Calculated properties

| Crystal | Space group | Case | Functional | Remark | Result |
|---|---|---|---|---|---|
| CLa5S4 | #87 | (110) face, thickness t = 6.4 Å | HSE06 | - | electron work function 2.33 eV |
| CoMn4Pt3 | #47 | - | PBEsol | - | atomic volume 13.7 Å³ per atom |
| Al4Ga3N7 | #12 | neutral v_{Ga} (site 2 of 2), simulation box of 42 atoms | r2SCAN | - | average outward displacement of the defect's nearest neighbors 0.096 Å; maximum host-atom displacement 0.110 Å |
| Ga3Mg | #139 | - | r2SCAN+D4 | - | mean density of states in a window of roughly ±0.4 eV centred on E_F 0.321 states/eV per atom |
| In4GaAs4Sb | Imm2 | - | SevenNet-l3i5 (machine-learned potential) | without LO-TO splitting | highest-frequency Γ mode without LO–TO splitting 218 1/cm |
| FeIr4Ru | #47 | neutral v_{Ir} (next to 1 Fe, 7 Ir and 4 Ru), simulation box of 36 atoms | r2SCAN | doubtful | total magnetic moment per cell 17.05 Bohr magnetons |
| CsRbTl2I4 | P2/m | In substituting for Tl (site 1 of 2), 1 in 8 | PBEsol | - | ΔE_sub 0.44 eV |
| CMgN2 | #166 | (10-10) face, thickness t = 6.6 Å | r2SCAN+rVV10 | - | electron work function 4.74 eV |
| GeNiV | #11 | (010) face, thickness t = 4.0 Å | HSEsol+SOC | - | electron work function 4.76 eV |
| Pd2Sc3 | #127 | (100) face, thickness t = 3.6 Å | r2SCAN | - | calculated VBM–CBM gap 0.00 eV |
| B19 MoRh | #51 | - | HSE06 | - | mean density of states in a window of roughly ±0.2 eV centred on E_F 0.628 states/eV per atom; mean Fermi speed 6.464 10⁵ m/s |
| Ba3Si2As4 | C2/c | - | HSE06 | - | calculated VBM–CBM gap 1.35 eV |
| Fe2Ga3 | #164 | (0001) face, thickness t = 19.5 Å | HSE06 | - | electron work function 4.69 eV |
| Ge2MoSi2Ti | #22 | - | PBEsol | - | compression modulus 164 GPa |
| C2FeY2 | #12 | - | HSE06 | - | mean density of states in a window of roughly ±0.2 eV centred on E_F 0.284 states/eV per atom; spin polarization near the Fermi level -33.82 %; largest local magnetic moment (spin contribution) 2.146 Bohr magnetons |
| CoRu3Si4Y2 | #115 | neutral v_{Ru} (site 2 of 3), pure-element reservoirs, 30-atom supercell | BEEF-vdW | doubtful: it includes the strain energy of another functional's geometry | ΔE_f 2.36 eV |
| AuNRhSr2 | #123 | As_{N}, 1 out of 6 | HSE06 | - | mean density of states in a window of roughly ±0.4 eV centred on E_F 0.330 states/eV per atom |
| InLa14Sn | #123 | neutral In_{i}, pure-element reservoirs, 32-atom supercell | r2SCAN+SOC | doubtful: it includes the strain energy of another functional's geometry | ΔE_f -0.28 eV |
| CSScY | #160 | (11-20) face, thickness t = 3.6 Å | PBEsol | - | calculated VBM–CBM gap 1.38 eV |
| RbBeF3 | P212121 | (001) surface, 12.5 Å film | LDA | - | ionization energy 7.17 eV |
| AgBiSn | #166 | (11-20) face, thickness t = 6.7 Å | PBEsol | - | specific surface energy 0.49 J/m^2 |
| HfMoZnZr | #99 | (110) face, thickness t = 4.8 Å | PBEsol | - | specific surface energy 1.96 J/m^2 |
| TeY5 | #123 | (110) face, thickness t = 5.4 Å | HSE06 | doubtful: it includes the strain energy of another functional's geometry | specific surface energy 0.76 J/m^2 |
| Sc3GeS2 | P-3m1 | - | LDA | - | mean density of states in a window of roughly ±0.4 eV centred on E_F 0.450 states/eV per atom |